Within r²SCAN, tetragonal Ca₂Pt₄Zn₃In in P4̄m2 is found to have a mean Bader charge (Ca) of 1.48 e, a mean Bader charge (Pt) of -1.13 e, a mean Bader charge (Zn) of 0.33 e and a mean Bader charge (In) of 0.61 e.
Ce2MnN3 in Immm was studied in r²SCAN, where its mean Bader charge (Ce) equals 1.88 e, its mean Bader charge (Mn) equals 1.01 e and its mean Bader charge (N) equals -1.59 e.
Y3Mg4Rh4 in Immm was studied in r²SCAN, where its mean Bader charge (Y) equals 1.62 e, its mean Bader charge (Mg) equals 1.45 e and its mean Bader charge (Rh) equals -2.66 e.
Within r²SCAN, Ag2CuSnS4 in I-4 is found to have a mean Bader charge (Ag) of 0.46 e, a mean Bader charge (Cu) of 0.63 e, a mean Bader charge (Sn) of 1.54 e and a mean Bader charge (S) of -0.77 e.
Within r²SCAN, tetragonal Y₂ScAs₂ in P4/mbm is found to have a mean Bader charge (Y) of 1.56 e, a mean Bader charge (Sc) of 0.82 e and a mean Bader charge (As) of -1.97 e.
Within r²SCAN, tetragonal YRh₂Zn₄ in P4₂/mnm is found to have a mean Bader charge (Y) of 1.78 e, a mean Bader charge (Rh) of -1.15 e and a mean Bader charge (Zn) of 0.13 e.
Within r2SCAN+U+rVV10, Rb2VI5Br in Fmm2 is found to have a mean Bader charge (Rb) of 0.85 e, a mean Bader charge (V) of 1.49 e, a mean Bader charge (I) of -0.52 e and a mean Bader charge (Br) of -0.57 e.
Hg3AsSe4Br in P63mc was studied in r2SCAN+rVV10, where its mean Bader charge (Hg) equals 0.46 e, its mean Bader charge (As) equals 0.55 e, its mean Bader charge (Se) equals -0.34 e and its mean Bader charge (Br) equals -0.58 e.